First-principles data

* SeS3 in Cmc21: PBE+D3(BJ) (remark: doubtful: the cell and its end members may not have kept one structure) enthalpy of mixing ΔH$_{mix}$ with respect to pure Pbam selenium and Pbam sulfur 21.31 meV per atom